## Li5VO4F in Cm
r2SCAN results
maximum local magnetic moment: 0.73 μ_B
saturation magnetic polarisation Js: 0.00 T
E(lowest non-FM order) − E(FM): -22 meV per magnetic atom

## Tc3S2Br5 in R3
r2SCAN+rVV10 results
calculated energy band gap: 1.50 eV

## ordered Cs0.2K0.8Cl in Pmmn
r2SCAN+rVV10 results
net magnetic moment μ: 0.00 μB/atom

## NaGd2ScS5 in Cmcm
PBE results
formation enthalpy: -1.88 eV/atom

## Cs2RbAs in P63/mmc
HSE06 results
calculated energy band gap: 0.49 eV

## RbMn2AsS in Pnma
r2SCAN+rVV10 results
formation enthalpy: -0.83 eV/atom

## FeVF6 in R-3, start: HSE06
DFT (HSE06) results
HSE06 generalized Kohn–Sham gap underlying the G₀W₀ calculation: 2.53 eV

## LiBaSmSe3 in Cmcm
PBE results
remark: 4f moments left out
net magnetic moment μ: 0.00 μB/atom

## Li5V2Mo3O10 in C2/m
r2SCAN+U+rVV10 results
remark: the magnetic order is undecided
maximum local magnetic moment: 1.67 μ_B
saturation magnetic polarisation Js: 0.06 T
E(lowest non-FM order) − E(FM): -195 meV per magnetic atom

## ZrNbAl4 in F-43m
r2SCAN results
calculated energy band gap: 0.00 eV

## N2TeS2Cl2 in C2/c
r2SCAN+D4 results
calculated smallest direct gap: 2.01 eV

## Li2ZnSiSe4 in P21/c
HSEsol results
net magnetic moment μ: 0.00 μB/atom